Computed values

At the harmonic transition-state theory on rev-vdW-DF2 level, SiH$_{3}$OC(CH$_{3}$)(CHC(CH$_{3}$)(O))(a) → SiH$_{2}$OC(CH$_{3}$)(CHC(CH$_{3}$)(O))(a) + H(a) on NiSi$_{2}$ (111) with Si termination (remark: this method missed its lab check on barriers) shows a 300 °C reverse rate constant per site at unit coverages, log10(k/s⁻¹) of 1.3 and a log10 of the reaction probability per gas-surface collision at 300 °C of 0.0. According to scalar-relativistic LDA, an isolated Ag⁰–In⁰ atom pair (collision treated classically, repulsive wall only, lowest state found, as a function of relative translational energy) (remark: not checked against measurements) has a transport cross-section σ$_{tr}$ at E = 100 eV of 5.34 Å², a transport cross-section σ$_{tr}$ at E = 300 eV of 3.46 Å², a transport cross-section σ$_{tr}$ at E = 1000 eV of 1.93 Å² and a transport cross-section σ$_{tr}$ at E = 3000 eV of 1.06 Å². According to r2SCAN+rVV10, single Mo atom on freestanding pristine monolayer 1H-MoSe$_{2}$ (remark: this method missed its lab check) has a transition-state energy relative to the isolated atom, for passage through the sheet of -0.17 eV and an E$_{TS}$ for penetration vs. bulk Mo of 5.82 eV. According to r2SCAN + harmonic transition-state theory, a near-interface Si dangling-bond defect backed by one Si and two O in SiO$_{2}$ on Si(001) (model 2) (0.9 Å into the amorphous SiO2 from interface 1, total charge 0, reaction: Si-H + HF → Si-F + H2) (remark: one path at one site in one model; only H's modes are counted; no tunnelling; not checked against measurements) has a k$_{H}$/k$_{D}$ for the reverse reaction at 125 °C of 1.4 and a k$_{H}$/k$_{D}$ for the reverse reaction at 400 °C of 1.7. According to PBE0-D3(BJ), the gas-phase reaction Pb(OiPr)2 → Pb(OiPr) + OiPr has a d(Pb-O) to the leaving ligand in the reactant of 2.090 Å, a summed Wiberg-Mayer bond order to the departing ligand of 0.79, a relaxed force constant of the breaking bond of 241 N/m, a net Bader charge on the leaving group in the reactant of -0.63 e and a vertical bond dissociation energy, electronic energy only of 318 kJ mol⁻¹. At the rev-vdW-DF2 level, the reaction Co(tmeda)Cl2* → Co(tmeda)Cl* + Cl* on Co/Si-terminated CoSi(100) (tmeda: tetramethylethylenediamine) shows a d$_{TS}$(Co-Cl), breaking bond of 3.27 Å, a magnitude of the imaginary vibrational wavenumber at the saddle point, slab kept rigid of 54 cm-1, a q$_{Bader}$(ads) at the TS of -0.88 e and a ZPE correction to the forward barrier of -0.01 eV. According to r2SCAN + T-matrix and Boltzmann transport, substitutional Ti on the Hf site in monoclinic hafnia (P2$_{1}$/c, monoclinic) (direction-averaged, at a neutral defect density of 1e20 cm^-3) (remark: this method missed its lab check; the host's anharmonic force constants fit less well than usual) has a κ$_{L}$ reduction at room temperature of 6.8 % and a Δ(1/κ) at room temperature of 5.6 m K/kW. According to DFT (PBEsol), TiO$_{2}$:Al,Ta (rutile, 1 Al_Ti + 1 Ta_Ti in 8 f.u.) (film orientation: (001), biaxial strain: -2%, space group: Cm, configuration: lowest in energy found, axes: ideal rutile with a ≤ b, conditions: single domain, 0 K, fixed strain) (remark: the same calculation in r2SCAN+rVV10 missed its lab check; the cell is polar, so this may be a frozen ferroelectric's response; undoped rutile TiO2 comes out much too soft) has an orientationally averaged static dielectric constant of 118, a static dielectric constant ε$_{s}$ normal to the film plane of 102, a total (electronic + ionic) dielectric constant along a of 126, a static permittivity in the b direction of 126 and a total (ionic + electronic) dielectric constant in the c direction of 102.